First-principles data

Task: estimate the HSE06 hybrid DFT result for BaTiP2S8 in P-3, #147.
Answer: calculated band-gap energy 1.6 eV

Q: What does HSE06 hybrid DFT give for Pu2Br5 in P21/m, #11?
A: The calculated band-gap energy is 0.1 eV.

Task: estimate the HSE06 hybrid DFT result for Sm2ReO5 in P4/n, #85 (remark: 4f levels left out).
Answer: calculated band-gap energy 2.0 eV

Task: estimate the HSE06 hybrid DFT result for KLiZrS3 in P21/m, #11.
Answer: calculated band-gap energy 2.4 eV

Q: What does HSE06 hybrid DFT give for TlH2PO4 in P-1, #2?
A: The calculated band-gap energy is 5.4 eV.

Q: What does HSE06 hybrid DFT give for TiRhP in P-62m, #189?
A: The calculated band-gap energy is 0.0 eV.

Q: What does r2SCAN meta-GGA give for Y2MgCu2 in Immm, #71?
A: The calculated band-gap energy is 0.0 eV.

Q: What does HSE06 hybrid DFT give for Tl2ScPaSe4 in P2/m, #10?
A: The calculated band-gap energy is 0.0 eV.